MoCu₃O₆ (P1, no. 1) by r2SCAN+U (remark: without scattering by spins) → lattice thermal conductivity along a at 300 K by the Boltzmann equation in r2SCAN+U 3.42 W/(m K), lattice thermal conductivity along b at 300 K by the Boltzmann equation in r2SCAN+U 3.06 W/(m K), lattice thermal conductivity along c at 300 K by the Boltzmann equation in r2SCAN+U 3.01 W/(m K), lattice thermal conductivity in its best direction at 300 K by the Boltzmann equation in r2SCAN+U 3.99 W/(m K), mean lattice thermal conductivity with one isotope of each element at 300 K by the Boltzmann equation in r2SCAN+U 2.70 W/(m K)
PtCu₂Y₂SrBa₂O₁₀ (C2/m, no. 12) by r2SCAN+U (remark: without scattering by spins) → lattice thermal conductivity along a at 300 K by the Boltzmann equation in r2SCAN+U 3.70 W/(m K), lattice thermal conductivity along b at 300 K by the Boltzmann equation in r2SCAN+U 4.47 W/(m K), lattice thermal conductivity along c at 300 K by the Boltzmann equation in r2SCAN+U 3.79 W/(m K), lattice thermal conductivity in its best direction at 300 K by the Boltzmann equation in r2SCAN+U 4.47 W/(m K), mean lattice thermal conductivity with one isotope of each element at 300 K by the Boltzmann equation in r2SCAN+U 3.89 W/(m K)